methylated amorphous SiO2 with 2.8 Si-CH3/nm² and 1.4 OH/nm² (model of SiOCH), MoCl5 adsorbed on a full inhibitor layer of acetic acid (bound by AcOH + OH* → C2H3O2* + H2O; 0.7 per nm²), supercell area of 1.45 nm² | optB88-vdW//r2SCAN+rVV10 (remark: not checked against measurements; one patch of a glass that a learned potential made; the slab may have a lower form) | molecular adsorption energy (negative if bound): -0.65 eV
bare molybdenum(110), acetone adsorbed, supercell area of 1.12 nm² | r2SCAN+rVV10 (remark: the adsorbed molecule has a nearly broken bond) | molecular adsorption energy (negative if bound): -2.15 eV